DFT results

## Al4Pd4Ca3 (space group I-42m, tetragonal), neutral vacancy on the calcium sublattice (V(Ca)), 33-atom cell
PBEsol results
mean density of states in a window of roughly ±0.4 eV centred on E_F: 0.479 states/eV per atom